Simulation summary

reaction Ru(chd)(CO)3* → Ru(CO)3* + chd* on Ru(10-15) precovered with 5.9 NH per nm², 1.69 nm² cell, chd: 1,3-cyclohexadiene by harmonic transition-state theory on RPBE//rev-vdW-DF2 (remark: the layer rearranges into a higher form than its reference, and a lower one may exist; an adsorbed state may be short-lived; the search may have missed a lower arrangement of the layer; DFT didn't follow the whole path; may be too fast, as any rise to the separated fragments isn't counted) → decadic logarithm of the forward rate coefficient in s⁻¹ at 200 °C -7.6, decadic logarithm of the forward rate coefficient in s⁻¹ at 300 °C -4.0, decadic logarithm of the forward rate coefficient in s⁻¹ at 400 °C -1.5
CHCC* → CCC* + H* over the clean Al-terminated D023-ZrAl3(110) surface by harmonic transition-state theory on r2SCAN+rVV10//rev-vdW-DF2 (remark: the same calculation in rev-vdW-DF2 missed its lab check on barriers) → decadic logarithm of the forward rate coefficient in s⁻¹ at 200 °C 2.3, decadic logarithm of the forward rate coefficient in s⁻¹ at 300 °C 4.2, decadic logarithm of the forward rate coefficient in s⁻¹ at 400 °C 5.6, log10 k_b (s⁻¹ per site, unit coverages) at 300 °C 0.9
the reaction Pt(CH2CHCH2)2* + H* → Pt(CH2CHCH2)* + CH3CHCH2* on Pt(111) by harmonic transition-state theory on r2SCAN+rVV10//rev-vdW-DF2 (remark: the same calculation in rev-vdW-DF2 missed its lab check on barriers; the saddle is only one stage's, and another may be higher; DFT didn't follow the whole path) → common logarithm of the rate constant of the forward reaction in s⁻¹ per site, at 200 °C and unit coverages 1.1, common logarithm of the rate constant of the forward reaction in s⁻¹ per site, at 300 °C and unit coverages 3.4, common logarithm of the rate constant of the forward reaction in s⁻¹ per site, at 400 °C and unit coverages 5.0, log10 k_b (s⁻¹ per site, unit coverages) at 300 °C 3.6
Ir(CH2CHCH2)3(a) → Ir(CH2CHCH2)2(CH2CHCH)(a) + H(a) on the Ir(100) facet by harmonic transition-state theory on optB88-vdW//rev-vdW-DF2 (remark: the same calculation in rev-vdW-DF2 missed its lab check on barriers) → decadic logarithm of the forward rate coefficient in s⁻¹ at 200 °C 8.5, decadic logarithm of the forward rate coefficient in s⁻¹ at 300 °C 9.4, decadic logarithm of the forward rate coefficient in s⁻¹ at 400 °C 10.1, log10 k_b (s⁻¹ per site, unit coverages) at 300 °C -22.7, log10 of the fraction of gas-phase collisions with the surface that lead to reaction at 300 °C 0.0
the reaction Ru(EtCp)2* → Ru(EtCp)* + (EtCp)* on Al-terminated RuAl(100) precovered with 1.9 CH3CH(CH2)CH3 per nm², 1.61 nm² cell by harmonic transition-state theory on optB88-vdW//rev-vdW-DF2 (remark: the same calculation in rev-vdW-DF2 missed its lab check on clean surfaces' barriers; the path may rise further; only an estimate, as no saddle converged; may be too fast, as any rise to the separated fragments isn't counted) → decadic logarithm of the forward rate coefficient in s⁻¹ at 200 °C -13.6, decadic logarithm of the forward rate coefficient in s⁻¹ at 300 °C -9.1, decadic logarithm of the forward rate coefficient in s⁻¹ at 400 °C -6.0, log10 γ (reaction probability per gas-phase collision with the surface, no blocking by the layer, 300 °C) -14.7
MoO2Cl2* → MoOCl2* + O* on Mo(321) already carrying 7.2 × 10¹⁴ CH3/cm², surface cell area 1.11 nm² by harmonic transition-state theory on rev-vdW-DF2 (remark: this method missed its lab check on clean surfaces' barriers; the layer rearranges into a higher form than its reference, and a lower one may exist; the saddle has no imaginary mode on a rigid slab; the search may have missed a lower arrangement of the layer; may be too fast, as any rise to the separated fragments isn't counted) → decadic logarithm of the forward rate coefficient in s⁻¹ at 200 °C 8.6, decadic logarithm of the forward rate coefficient in s⁻¹ at 300 °C 9.4, decadic logarithm of the forward rate coefficient in s⁻¹ at 400 °C 9.9
reaction SiH4* → SiH3* + H* on Ni/Si-terminated NiSi(111) precovered with 1.9 (EtCp) per nm², surface cell area 1.54 nm² by harmonic transition-state theory on r2SCAN+rVV10//rev-vdW-DF2 (remark: the same calculation in rev-vdW-DF2 missed its lab check on clean surfaces' barriers; an adsorbed state may be short-lived; the saddle has no imaginary mode on a rigid slab) → decadic logarithm of the forward rate coefficient in s⁻¹ at 200 °C 10.4, decadic logarithm of the forward rate coefficient in s⁻¹ at 300 °C 10.5, decadic logarithm of the forward rate coefficient in s⁻¹ at 400 °C 10.6
reaction of adsorbed NH with adsorbed O to give adsorbed OH and adsorbed N on the Al-terminated (100) surface of NiAl by harmonic transition-state theory on rev-vdW-DF2 (remark: this method missed its lab check on barriers) → common logarithm of the rate constant of the forward reaction in s⁻¹ per site, at 200 °C and unit coverages 0.5, common logarithm of the rate constant of the forward reaction in s⁻¹ per site, at 300 °C and unit coverages 2.6, common logarithm of the rate constant of the forward reaction in s⁻¹ per site, at 400 °C and unit coverages 4.1, log10 k_b (s⁻¹ per site, unit coverages) at 300 °C 3.8
splitting of CHCCCHCHC* into CCHCHC* and CHC* on the (211) face of rhodium with preadsorbed oxygen at 5.6 × 10¹⁴ cm⁻², surface cell area 1.07 nm² by harmonic transition-state theory on optB88-vdW//rev-vdW-DF2 (remark: the same calculation in rev-vdW-DF2 missed its lab check on clean surfaces' barriers; the layer rearranges into a higher form than its reference, and a lower one may exist; the search may have missed a lower arrangement of the layer) → decadic logarithm of the forward rate coefficient in s⁻¹ at 200 °C 2.3, decadic logarithm of the forward rate coefficient in s⁻¹ at 300 °C 4.3, decadic logarithm of the forward rate coefficient in s⁻¹ at 400 °C 5.7, log10 k_b (s⁻¹ per site, unit coverages) at 300 °C 0.2
step cyclo[C(CH3)N(CH3)SiHN(CH3)]* → SiHN(C(CH3)(NCH3))(CH3)* on the Co(0001) slab by harmonic transition-state theory on RPBE//rev-vdW-DF2 (remark: DFT didn't follow the whole path) → decadic logarithm of the forward rate coefficient in s⁻¹ at 200 °C 10.3, decadic logarithm of the forward rate coefficient in s⁻¹ at 300 °C 10.8, decadic logarithm of the forward rate coefficient in s⁻¹ at 400 °C 11.1, log10(k_rev/s⁻¹) at 300 °C 7.4
the reaction CH3CCH* → CH3C* + CH* on Co/Si-terminated CoSi2(110) by harmonic transition-state theory on optB88-vdW//rev-vdW-DF2 (remark: the same calculation in rev-vdW-DF2 missed its lab check on barriers) → decadic logarithm of the forward rate coefficient in s⁻¹ at 200 °C -4.3, decadic logarithm of the forward rate coefficient in s⁻¹ at 300 °C -1.2, decadic logarithm of the forward rate coefficient in s⁻¹ at 400 °C 0.9, log10 k_b (s⁻¹ per site, unit coverages) at 300 °C 1.1, log10 of the fraction of gas-phase collisions with the surface that lead to reaction at 300 °C 0.0